Calculated properties

BEEF-vdW predicts that ordered Si0.5Ge0.5TeI [P-1, #2] has an excess enthalpy over a mechanical mixture of C2/m SiTeI and C2/m GeTeI of 1.462 meV/atom.